DFT results

When the scandium carbide Sc4C3 (I-43d) is calculated with r2SCAN meta-GGA, the net magnetic moment is 0.00 μB/atom. We ran r2SCAN+rVV10 on the thallium vanadium oxide Tl5VO5 (P21) and found that its net magnetic moment is 0.00 μB/atom. We ran r2SCAN+U on Cs2Li3VO4 (Ibam) and found that its net magnetic moment is 0.00 μB/atom. We ran r2SCAN meta-GGA on zircon-type ScPO4 (I41/amd) and found that its net magnetic moment is 0.00 μB/atom.